Mo2Co2Ni (I4/mmm), (110) surface, 5.5 Å thick film by PET-OMat-S (machine-learned potential) -> E_surf 2.6 J m⁻²
niobium monophosphide (NbP) (I4_1md), (110) surface, 5.8 Å thick film by PBEsol (remark: doubtful: it includes the strain energy of another functional's geometry) -> E_surf 2.5 J m⁻²
LiNb2O5 (Pmmn), (010) surface, 18.2 Å thick film by r2SCAN -> E_surf 0.9 J m⁻²
rock salt lead monotelluride (Fm-3m), (001) surface, 9.6 Å thick film by PBEsol -> E_surf 0.3 J m⁻²
InGaSe2 (P4/mmm), (110) surface, 8.5 Å film by PBEsol -> E_surf 0.3 J m⁻²
rock salt tantalum(IV) carbide (Fm-3m), (110) surface, 7.9 Å thick film by PBE -> E_surf 3.3 J m⁻²; vs measured: TaC (phase not stated): mean surface energy = 1.29 J/m² (1373 K)
W2MoGe3Si3 (Cm), (010) surface, 9.3 Å thick film by PET-MAD-S 1.6 (machine-learned potential) -> E_surf 1.8 J m⁻²
NbC (F-43m), (110) surface, 10.2 Å film by r2SCAN (remark: doubtful: it includes the strain energy of another functional's geometry) -> E_surf 2.1 J m⁻²; vs measured: NbC (Fm-3m): mean surface energy = 2.35 J/m²
HInO2 (Pmn21), (100) surface, 8.3 Å film by PBE -> E_surf 1.1 J m⁻²
bcc elemental iron (Im-3m), (111) surface, 9.7 Å thick film by MACE-MPA-0 (machine-learned potential) -> E_surf 2.7 J m⁻²; vs measured: Fe (α (bcc), Im-3m): mean surface energy = 2.2 J/m²
Ru2PtNi (Cm), (010) surface, 8.0 Å thick film by r2SCAN (remark: doubtful: it includes the strain energy of another functional's geometry) -> E_surf 2.7 J m⁻²
K2S (Fm-3m), (111) surface, 17.0 Å film by TPSS (remark: doubtful: it includes the strain energy of another functional's geometry) -> E_surf 0.2 J m⁻²
B2 CoTi, (110) surface, 8.4 Å thick film by CHGNet 0.3.0 (machine-learned potential) -> E_surf 1.1 J m⁻²
V3Ga (Cmmm), (010) surface, 6.2 Å film by PBE -> E_surf 1.8 J m⁻²
Ir2NiSi6 (I4/mmm), (100) surface, 5.9 Å thick film by PBEsol -> E_surf 1.6 J m⁻²
Li2AuGa (F-43m), (110) surface, 6.5 Å thick film by PET-MAD-S 1.6 (machine-learned potential) -> E_surf 0.9 J m⁻²
potassium hexafluoroarsenate(V) (KAsF6) (R-3), (11-20) surface, 11.1 Å thick film by PET-MAD-S 1.6+D3(BJ) (machine-learned potential) -> E_surf 0.2 J m⁻²
rutile GeO2 (P42/mnm), (001) surface, 11.6 Å film by PBEsol -> E_surf 2.2 J m⁻²
MnBi (P63/mmc), (11-20) surface, 6.5 Å film by LDA (remark: doubtful: it includes the strain energy of another functional's geometry) -> E_surf 1.1 J m⁻²
galena (lead monosulfide) (Fm-3m), (110) surface, 18.8 Å thick film by r²SCAN+rVV10 -> E_surf 0.6 J m⁻²
TiW (Cmmm), (100) surface, 6.3 Å thick film by r2SCAN (remark: doubtful: it includes the strain energy of another functional's geometry) -> E_surf 2.9 J m⁻²
TiMnGa2 (Pmmm), (110) surface, 8.8 Å thick film by LDA (remark: doubtful: it includes the strain energy of another functional's geometry) -> E_surf 1.7 J m⁻²
cubic indium mononitride, (110) surface, 5.3 Å thick film by PBE (remark: doubtful: it includes the strain energy of another functional's geometry) -> E_surf 1.3 J m⁻²
orthorhombic NiGe (Pnma), (100) surface, 7.9 Å film by PBEsol -> E_surf 2.0 J m⁻²
SrNi2Ge2 (I4/mmm), (100) surface, 6.3 Å thick film by PBE -> E_surf 1.0 J m⁻²
zinc blende gallium(III) antimonide (F-43m), (110) surface, 6.4 Å thick film by PBE+D3(BJ) (remark: doubtful: it includes the strain energy of another functional's geometry) -> E_surf 0.7 J m⁻²
Sn2PbSeTe2 (P3m1), (11-20) surface, 6.6 Å film by PBE (remark: doubtful: it includes the strain energy of another functional's geometry) -> E_surf 0.4 J m⁻²
GaAlSb2 (R3m), (11-20) surface, 13.2 Å film by PET-OMat-S (machine-learned potential) -> E_surf 0.5 J m⁻²
B1 hafnium(III) nitride, (001) surface, 9.0 Å thick film by PW91 (remark: doubtful: it includes the strain energy of another functional's geometry) -> E_surf 1.5 J m⁻²
HfTi2N3 (Immm), (001) surface, 13.7 Å thick film by PBEsol -> E_surf 2.9 J m⁻²
Al3PAs2 (P3m1), (11-20) surface, 6.0 Å thick film by PBE -> E_surf 0.8 J m⁻²
HfZrPdPtSi2 (Pmc2_1), (010) surface, 22.6 Å thick film by PBEsol -> E_surf 2.5 J m⁻²